First-principles data

Q: What does SevenNet-0 (machine-learned potential) give for Au8CuMn3 (space group C2/m, #12)?
A: The volume is 17 A^3/atom.

Q: What does r²SCAN give for InPt6Ti (space group P4/mmm, #123)?
A: The ρph(300 K) in the ab plane is 26.78 μΩ·cm, the e-ph resistivity at room temperature (I ∥ c) is 27.03 μΩ·cm, the electron-phonon interaction constant lambda is 0.240 and the electronic mean free path at room temperature is 7.848 nm.

Q: What does r²SCAN give for Cu2FeIr (space group P4mm, #99) (remark: not the ground state)?
A: The min. optical phonon freq. at Γ (imag. as negative) is 110.8 cm^-1.

Q: What does PBEsol+D3(BJ) give for Zn3PBrI2 (space group Pm)?
A: The calculated energy band gap is 1.8 eV.

Q: What does GGA-PBEsol give for Al4NbTi3 (space group C2, #5)?
A: The Hill shear modulus is 70.58 GPa, the Hill-averaged Young's modulus is 178.3 GPa, the Poisson's ratio (Hill) is 0.263, the polycrystalline longitudinal sound velocity is 7.026 km/s, the vt (polycrystal) is 3.985 km/s and the Debye temperature ΘD from the average sound velocity is 522.6 K.

Task: estimate the GGA-PBEsol result for F3MoNa3O3 (space group R3, #146) (biaxially strained by -3% in the (0001) plane).
Answer: ε(0) 6

Task: estimate the r²SCAN result for SrCaHf2O6 (space group Pmc21).
Answer: ε(0) 29

Task: estimate the GGA-PBEsol result for Y2ZnIn (space group P4/mmm) (+2.4% uniaxial strain along [001], other dimensions held).
Answer: density of states N(E) averaged over approximately EF ± 0.2 eV 0.754 states/eV per atom, mean Fermi speed 3.149 10⁵ m/s, strain energy per atom 3.708 meV per atom and uniaxial stress (tension positive) 2.028 GPa